hybrid DFT (HSE06) run on CH on Se's site in free-standing monolayer 2H-WSe2 (remark: depends on the cell's size; not checked against measurements) finished: formation energy when neutral (from graphite, H2 gas and solid Se) = 2.27 eV
hybrid DFT (HSE06) run on H_ad–Nb_W complex, free-standing 2H-phase WS₂ single layer (remark: the same atoms are lower as another defect; not checked against measurements) finished: formation energy when neutral (from bcc Nb, H2 gas and bcc W) = -0.42 eV
r²SCAN+rVV10 run on H_S point defect in suspended monolayer 2H-MoS₂ (remark: a lower bound, as the guest's own compounds aren't counted; not checked against measurements) finished: formation energy when neutral (Mo-rich, with H from H2 gas) = 1.22 eV, formation energy when neutral (S-rich, with H from H2 gas) = 2.61 eV
hybrid DFT (HSE06) run on Co_Mo point defect in suspended monolayer 2H-MoSe₂ (remark: a hybrid suits the metal reservoir poorly; not checked against measurements) finished: formation energy when neutral (from hcp Co and bcc Mo) = 3.80 eV